monoclinic LiNb$_{13}$O$_{33}$ [C2/m, monoclinic], shear strain of +2.25% between the [100] and [010] directions | DFT (PBEsol) | shear stress 0.337 GPa